Calculated properties

| Crystal | Case | Functional | E<sub>vac</sub> − E<sub>VBM</sub> [eV] |
|---|---|---|---|
| InP | film, in (110) orientation,, ca. 8 Å thick | PW91 | 5.26 |